First-principles data

compound  space group  case  functional  remark  result
monoclinic ZrO2  P21/c  Cl on O's site next to Y on Zr's site, charge -1, spin 1/2, on the O site with 3 Zr at a mean 2.09 Å, about C1 symmetry  HSE06 hybrid DFT  -  total net spin on chlorine atoms 0.01 electrons; total net spin on oxygen atoms 0.28 electrons; total net spin on yttrium atoms 0.00 electrons; total net spin on zirconium atoms 0.70 electrons
a-InGaZnO4 (cooling rate 270 K/ps)  -  O atom (bonded to 1 In, 2 Ga and 1 Zn; 3.05 Å from the defect) at an O vacancy with one H 2.7 Å away (charge -1; as H on metal; the missing O was bonded to 1 In, 1 Ga and 1 Zn; the metals nearest to the vacant site are In at 1.3 Å, Ga at 1.6 Å, Zn at 2.7 Å, In at 3.1 Å and Ga at 3.4 Å)  r2SCAN meta-GGA  not checked against measurements; a learned potential made the glass; metals trap two of the electrons, and in HSE06 such forms are almost never as stable as charge +1; without the cell's charged background, about 0.2 eV higher per unit of positive charge; with the core hole its sign may differ  initial-state oxygen 1s core-electron binding energy minus its mean value in the film without defects 0.40 eV; initial-state contribution to the O 1s binding energy shift, referenced to the same atom with no defect present 0.03 eV
the reaction SiH2Cl2* → SiH2Cl* + Cl* on Si-terminated tetragonal WSi2(112) precovered with 8.0 Cl per nm²  -  1.24 nm² cell  r²SCAN+rVV10//rev-vdW-DF2  the same calculation in rev-vdW-DF2 missed its lab check on clean surfaces' barriers; the layer has a lower arrangement that the search missed; the barrier may be too high, as the path starts above the reactants' lowest state; the surface itself rearranges; counts from the reactant's rearranged layer; the top may be too high, as its layer is in a higher form than the reactant's; may include a further rebuilding of the surface  transition-state energy relative to the gas-phase reactant 2.07 eV; ETS(covered) − ETS(clean), both relative to the gas phase 1.89 eV
CoFe  Pm-3m, no. 221  sheared along [1-11] on (110), cell otherwise free to relax  GGA-PBEsol  not checked against measurements  critical engineering shear strain at the stress peak 16.2 %